First-principles data

With r²SCAN, we obtain for the (121) surface of Al5RuMn4 (space group P4/m) an E_vac − E_F of 4.60 eV. With r²SCAN, we obtain for the (20-21) surface of Ru3Rh (space group P63/mmc) an E_vac − E_F of 4.96 eV. With r²SCAN, we obtain for the (103) surface of Rh2ErSi2 (space group I4/mmm) an E_vac − E_F of 4.30 eV. With r²SCAN, we obtain for the (10-14) surface of NbHf2C (space group R-3m) an E_vac − E_F of 3.70 eV. With r²SCAN, we obtain for the (001) surface of Pt2Ge3 (space group Pnma) an E_vac − E_F of 4.65 eV. Calculations on the (30-31) surface of Zn2Pd3Sr (space group P6/mmm) with r²SCAN yield an E_vac − E_F of 3.66 eV. Calculations on the (01-12) surface of Fe8Mn (space group R-3) with r²SCAN yield an E_vac − E_F of 4.21 eV. With r²SCAN, we obtain for the (100) surface of AgAsSe (space group Pnma) an E_vac − E_F of 4.69 eV. With r2SCAN+rVV10, we obtain for the (130) surface of Pd3Te2 (space group Cmcm) an E_vac − E_F of 4.80 eV. Calculations on the (110) surface of Al2Pd3 (space group I4/mmm) with r²SCAN yield an E_vac − E_F of 4.83 eV. Calculations on the (01-16) surface of Hf6C (space group P-3m1) with r²SCAN yield an E_vac − E_F of 3.48 eV. Calculations on the (10-1) surface of Sn4Co3 (space group C2/m) with r²SCAN yield an E_vac − E_F of 4.37 eV. Calculations on the (301) surface of W2Mo3Si3 (space group Ibam) with r²SCAN yield an E_vac − E_F of 4.46 eV. With r²SCAN, we obtain for the (103) surface of Al4Nb2Y (space group I4/mmm) an E_vac − E_F of 3.71 eV. With r²SCAN, we obtain for the (1-21) surface of Fe13Si2 (space group P-1) an E_vac − E_F of 4.77 eV. With r²SCAN, we obtain for the (010) surface of FeNiAl5 (space group Cmcm) (no spin) an E_vac − E_F of 4.38 eV. With r2SCAN+rVV10, we obtain for the (130) surface of NbCs4O4 (space group I-4) an E_vac − E_F of 1.80 eV. With r²SCAN, we obtain for the (101) surface of Y5HfN5 (space group C2/m) an E_vac − E_F of 2.08 eV. Calculations on the (101) surface of GaPdCa (space group Pnma) with r²SCAN yield an E_vac − E_F of 2.76 eV. With r2SCAN+rVV10, we obtain for the (10-10) surface of RbHfSe2 (space group P-3m1) an E_vac − E_F of 2.66 eV. With r²SCAN, we obtain for the (100) surface of Nd2Rh3Al9 (space group Cmcm) an E_vac − E_F of 3.83 eV. With r²SCAN, we obtain for the (01-12) surface of Bi3BaK2O9 (space group P-3m1) an E_vac − E_F of 5.74 eV. Calculations on the (211) surface of Tc2VTi (space group Fm-3m) with r²SCAN yield an E_vac − E_F of 4.03 eV. With r²SCAN, we obtain for the (001) surface of Fe8Si (space group I4/mmm) an E_vac − E_F of 4.80 eV.